Ni4Au2CuAgPb8 in C2/m, #12, 1 GPa by DFT-r2SCAN → longest Pb bond length in the first coordination shell 2.911 angstrom, (V − V0)/V0 -1.246 %
Nb3Mn in P4/nmm by DFT-HSE06 (remark: not the ground state) → calculated band gap 0.00 eV
Ag4SiGeS6 in Cm, #8, 8 GPa by DFT-PBEsol → V/N 18.3 Å^3/atom
TiNb9 in P4/mmm, #123 by MACE-MPA-0 (machine-learned potential) → formation enthalpy 0.01 eV atom⁻¹
CdZnSnO4 in Pmma, #51 by DFT-PBEsol (remark: doubtful) → hole effective mass (harmonic mean over directions) 2.974 m_e
BaCo2Ge in P63/mmc, at 3 GPa by DFT (LDA) (remark: doubtful) → V/N 18.6 Å^3/atom
MgZn5Se2Te4 in P3m1, #156, +2.25% [1-100] uniaxial strain by DFT-HSE06 → calculated band gap 1.60 eV
CrMoP2 in P-6m2, P-6m2 order with 12% unlike pairs by DFT-PBEsol → V/N 13.0 Å^3/atom
RuRhCo in P3m1, #156 by PET-OMat-S (machine-learned potential) → softest optical mode frequency at q = 0 (negative if unstable) 75.98 cm^-1
Ga2Al5P4As3 in R3m by DFT-PBEsol → formation enthalpy -0.47 eV atom⁻¹
Ba2BiPO2Te3 in Cm, #8 by MACE-MPA-0 (machine-learned potential) (remark: without LO-TO splitting) → highest phonon wavenumber at q = 0 (without LO–TO splitting) 854 cm^-1
TiFe2In in P4/mmm by DFT-PBEsol (remark: without LO-TO splitting) → highest phonon wavenumber at q = 0 (without LO–TO splitting) 289 cm^-1
Zr4Fe2Pt2SbAs3 in C2, #5, biaxially strained by -1.5% in the (100) plane by DFT-r2SCAN → calculated smallest valence-to-conduction band gap at the same k-point 1.404 eV
MgHg3Se4 in Pc, #7, -1% [001] uniaxial strain by DFT-r2SCAN → V/N 28.7 Å^3/atom
Ag3Cu3Ga2 in Pmmm, #47 by BEEF-vdW → formation enthalpy 0.03 eV atom⁻¹
Ca4Ir4Ga2SiGe in I4mm by MS-B86bl → D(E) averaged from about 0.4 eV below to about 0.4 eV above EF 0.409 states/eV per atom
Y5Ga3 in P63/mcm, #193 by r2SCAN+rVV10 → calculated band gap 0.00 eV
Ru2TaVO8 in Imm2, #44, biaxially strained by +1.2% in the (010) plane by DFT-PBEsol → V/N 10.6 Å^3/atom
Sc2Al2GaN5 in R-3m, #166 by DFT-PBEsol → V/N 9.7 Å^3/atom
BaCo6As2 in P4/mmm, +0.8% biaxial strain in the (001) plane by PBEsol+DMFT → largest long-lived d-shell local moment in the paramagnetic state 1.133 Bohr magnetons, largest equal-time local magnetic moment of any d shell 1.674 Bohr magnetons, m*/m_band 2.500
CaCdCu4O6 in P21/m, #11 by DFT-r2SCAN → volumetric mass density 5.798 g/cm^3, mean distance to the closest neighbouring atom 1.929 angstrom, lattice parameter along the a axis 3.595 angstrom, b-axis length 9.870 angstrom, unit cell dimension c 8.116 angstrom, cell angle beta (conventional cell) 90.01 °
ZrNbMo2Si2 in Pmn21 by DFT-PBEsol → softest optical mode frequency at q = 0 (negative if unstable) 125.0 cm^-1
MgZrPd2 in P63/mmc by PET-OMAD-S (machine-learned potential) → V/N 17.5 Å^3/atom
BaIrSnO6 in P312, #149 by SevenNet-l3i5 (machine-learned potential) → V/N 16.3 Å^3/atom
Ti2SiGe in Pmc21, #26 by PBEsol+DMFT → calculated band gap 0.00 eV
iron monoboride in P-6m2, #187, uniaxially strained by +1.5% along [1-100], zero transverse strain by PBEsol+DMFT → largest long-lived d-shell local moment in the paramagnetic state 0.167 Bohr magnetons, largest equal-time local magnetic moment of any d shell 1.646 Bohr magnetons, m*/m_band 1.400
Ag3NbSe2Te2 in Fmm2, #42 by optB88-vdW (remark: doubtful) → hole effective mass (harmonic mean over directions) 0.530 m_e
Ni3Pt5Si4 in I-42m, #121, I-42m configuration, 42% heteroatomic pairs by DFT-HSE06 → calculated band gap 0.00 eV
K2I3BrF2 in I4mm by PET-MAD-S 1.6 (machine-learned potential) → V/N 31.9 Å^3/atom
LaCN2Cl in P21/m, #11, -3.6% (001) biaxial strain, out-of-plane dimension fixed by vdW-DF (remark: doubtful) → hole effective mass (harmonic mean over directions) 0.907 m_e
Sc7Ni2Te2 in Imm2, -1.5% uniaxial strain along [100] by DFT-r2SCAN → V/N 21.4 Å^3/atom
Zn3PbTe4 in P-43m, #215 by MACE-MPA-0 (machine-learned potential) (remark: without LO-TO splitting) → highest phonon wavenumber at q = 0 (without LO–TO splitting) 137 cm^-1